DFT results

Task: estimate the LAK on r2SCAN geometries result for a Zn atom (bonded to 4 O at 1.93 to 2.09 Å) in low-density amorphous InGaZnO4 (5.24 g/cm³) (quenched sample no. 5, free of defects) (remark: such values missed their lab check; a learned potential made the glass).
Answer: nuclear quadrupole coupling constant C_Q of ⁶⁷Zn -23.3 MHz